Simulation summary

* InGaP$_{2}$/HfSrO$_{3}$ interface: r²SCAN (remark: a learned potential made the glass; this method failed its lab check) insulator density 6.504 g/cm3, electronic dielectric constant of the gate insulator 3.462
* Si (110) covered by ZrSi$_{2}$, with interfacial Se: r2SCAN with HSE06 band edges (remark: this method failed its lab check) Φ$_{Bn}$ 0.48 eV, Φ$_{Bp}$ 0.64 eV
* GaAs (100) covered by ScSb: r²SCAN specific interface energy γ$_{i}$ 0.23 J/m²
* Hf (10-10)/Sr$_{3}$BiN (110) interface: r2SCAN+rVV10 with HSE06 band edges (remark: this method failed a lab check: a barrier's change between two metals on one substrate) Φ$_{Bn}$ 0.66 eV